DFT results

According to r2SCAN+rVV10, the (0 0 1) surface of SrGa<sub>2</sub>Se<sub>4</sub> (strontium gallium selenide) (Cccm, orthorhombic) (half a plane of Sr termination above Se) has a tensile surface stress τ averaged over in-plane directions of -0.2 N/m.

According to r2SCAN, the (0 1 0) surface of LuRu<sub>3</sub>O<sub>9</sub> (lutetium ruthenium oxide) (P2<sub>1</sub>/m, monoclinic) (LuO<sub>2.5</sub> (out of LuO<sub>3</sub>) termination above 2 O and, on the other side, 0.5 O (out of LuO<sub>3</sub>) termination above 2 O) has a mean surface excess energy per unit area of 1.27 J m-2 and a mean direction-averaged surface stress (tensile positive) of 0.2 N/m.

According to r2SCAN, a dilute As solute in Ti6O (P-31c) (remark: it replaces Ti; with a chemical potential of -0.03 eV for the replaced atom) has an impurity solution energy relative to its pure element of -0.55 eV.

According to r2SCAN with HSE06 band edges, As on Cd's site in NaCdAs (Pnma) (in the growth that favours it most) has a formation energy for E<sub>F</sub> in the middle of the band gap of 1.26 eV.